We ran a mean-field microkinetic model on r²SCAN+rVV10//rev-vdW-DF2 (worse than guessing on published processes) on thermal ALD of Rh on Rh(111) from Rh(acac)3, then Al(CH3)3 (doses: 10 Pa for 2 s then 100 Pa for 10 s, with 5 s purges, acac: acetylacetonate) (remark: this model missed its lab check; the model has no sink for the precursor's carbon, so any that stays limits growth; saturation is unsure, as dense layers rebuild the surface; the slab's lower magnetic state isn't used; the cycles deposit an excess of the co-reactant's metal, with solid C favoured; the co-reactant alone keeps depositing its own metal) and found that its net GPC (Rh, 400 °C) is 0.00 atoms/nm².